Calculated properties

According to HSE06 hybrid DFT, TcCu$_{3}$Br$_{2}$F$_{6}$ [C2/m] has a calculated energy gap of 0.0 eV.